Simulation summary

HfScYMgO$_6$ [R3] was studied in r2SCAN, where its volume per atom equals 12.1 Å³ per atom.

NbTaHfC$_2$ [Imm2] was studied in PBEsol, where its density of states within about 0.2 eV of the Fermi energy equals 0.303 states/eV per atom, its shear modulus (VRH average) equals 142.1 GPa, its E$_{Hill}$ equals 352.1 GPa, its polycrystalline Poisson's ratio ν (Hill average) equals 0.239, its polycrystalline longitudinal elastic wave velocity v$_l$ equals 5.950 km/s and its polycrystalline transverse sound velocity equals 3.486 km/s.

MnCu$_2$SiSe$_4$ [I$\bar{4}$2m] (same cell size and shape as Cu$_2$CdSiSe$_4$) was studied in r2SCAN, where its magnetization M equals 0.62 Bohr magnetons per atom.

TaNi$_2$PO$_7$ [Cm] was studied in r2SCAN (remark: not the ground state), where its ΔE$_f$ equals -2.13 eV/atom.

Within r2SCAN, Al$_2$InP$_3$ [Imm2] (under 1 GPa) (remark: without LO-TO splitting) is found to have a highest-frequency Γ mode without LO–TO splitting of 451 cm⁻¹.

Within PET-OMat-S (machine-learned potential), AlRhZrSr [F$\bar{4}$3m] is found to have a bulk modulus B of 87 GPa.

AgKCsSb [P2$_1$/m] was studied in PBEsol, where its Debye temperature Θ$_D$ from the average sound velocity equals 137.0 K.

Pd$_2$VTiSi$_4$ [P4/mmm] was studied in PBEsol, where its elastic stiffness c33 equals 198.4 GPa, its elastic stiffness c44 equals 27.65 GPa, its polycrystalline Poisson's ratio ν (Hill average) equals 0.427, its polycrystalline longitudinal elastic wave velocity v$_l$ equals 5.637 km/s, its polycrystalline transverse sound velocity equals 2.012 km/s and its Debye temperature Θ$_D$ from the average sound velocity equals 286.1 K.

Within PBEsol, Sn$_2$Cu [Fm$\bar{3}$m] is found to have an electron-phonon coupling parameter of 0.460 and an electron mean free path at room temperature of 11.96 nm.

Within r2SCAN, ScYLa$_2$O$_8$ [Cm] is found to have a ΔE$_f$ of -3.09 eV/atom.

Ca₂AgCuAs₂ [#187] (constrained to the Sr₂AgCuAs₂ lattice) was studied in SevenNet-0 (machine-learned potential) (remark: without LO-TO splitting), where its highest-frequency Γ mode without LO–TO splitting equals 176 cm⁻¹.

TiTaCd2 [P4/mmm] was studied in HSE06 (remark: doubtful: the cell isn't fully relaxed), where its calculated band gap equals 0.00 eV.

PbPtZr [F$\bar{4}$3m] was studied in r2SCAN, where its electron effective mass m* equals 0.80 m₀.

ordered Cd$_{0.2}$Zn$_{0.8}$Te [P3m1] (-2% (0001) biaxial strain) was studied in r2SCAN+rVV10, where its volume per atom equals 28.5 Å³ per atom.

Ba3HfSnPbO9 [P3m1] was studied in MACE-MPA-0+D3(BJ) (machine-learned potential), where its shear modulus (VRH average) equals 80.38 GPa, its E$_{Hill}$ equals 202.0 GPa, its elastic stiffness c11 equals 243.0 GPa, its elastic stiffness c12 equals 83.47 GPa, its elastic stiffness c13 equals 88.26 GPa and its elastic stiffness c33 equals 238.3 GPa.

Within TASK, ZrTl$_2$Br$_5$I [I4mm] is found to have a hole eff. mass (directional harmonic avg.) of 1.453 m₀.